Calculated properties

Q: What does optB88-vdW give for a nanosheet of monoclinic Hf3 S5 Se1 (Cm, #8) (2 layers)?
A: The electron affinity is 5.35 eV.

Task: estimate the DFT (PBEsol) result for a Ge substitutional on Bi in tetragonal Ag1 Bi1 K2 Sb2 (P4̄m2, #115) (1 in 4).
Answer: energy of substitution -0.10 eV

Task: estimate the LDA (VWN) result for Ag (Fm-3m) (remark: doubtful).
Answer: average DOS within approximately ±0.2 eV of the Fermi level 0.277 states/eV per atom

Task: estimate the AM05 result for a Sb substitutional on Ta (site 3 of 3) in trigonal C1 Mo1 N1 Ta1 (P3m1, #156) (16.7% Sb).
Answer: average DOS within approximately ±0.4 eV of the Fermi level 0.392 states/eV per atom

Q: What does r2SCAN meta-GGA give for a slab cut parallel to the (010) plane of Mo1 Ti1 (about 9 Å thick ({110} on the underlying cubic axes))?
A: The calculated bandgap energy is 0.00 eV.

Task: estimate the r2SCAN meta-GGA result for an In substitutional on Ge in orthorhombic ordered Ge₀.₅Si₀.₅O₂ (Cmmm, #65) (1 in 4).
Answer: cell length a 6.111 angstrom, unit-cell edge length b 6.269 angstrom, lattice parameter c 2.825 angstrom, mean dopant-site bond length (CN = 6) 2.057 angstrom and change in cell volume per atom 5.489 %

Q: What does DFT-LDA give for a neutral Ga vacancy defect in orthorhombic Ga1 In2 N3 (Imm2, #44) (30-atom cell)?
A: The cell spin magnetic moment is 2.996 Bohr magnetons and the largest local spin magnetic moment μ_spin is 0.557 Bohr magnetons.

Q: What does PET-OMat-S+D3(BJ) (machine-learned potential) give for the orthorhombic ordered K₀.₆Na₀.₄Cl(100) surface (Immm, #71) (4.2 Å film)?
A: The γ_surf is 0.32 J/m2.

Task: estimate the DFT (PBEsol) result for the orthorhombic ordered W₀.₅Mo₀.₅(010) surface (Cmmm, #65) (8.9 Å film).
Answer: mean nearest-neighbour distance 2.653 angstrom, slab thickness between the outermost nuclei 6.552 angstrom and shortest nearest-neighbor distance 2.634 angstrom

Task: estimate the DFT-LDA result for the orthorhombic Al2 Zn1(001) surface (Immm, #71) (4.2 Å film).
Answer: work function φ 4.34 eV

Q: What does rVV10 give for tetragonal Cu1 O2 Sn1 (P4mm, #99)?
A: The volume is 16.2 Å^3/atom.

Task: estimate the r2SCAN+rVV10 result for a neutral Cs interstitial in trigonal Cs1 In1 Mo1 O8 W1 (P3m1, #156) (36-atom cell, from the pure elements) (remark: doubtful: it includes the strain energy of another functional's geometry).
Answer: energy of formation -0.88 eV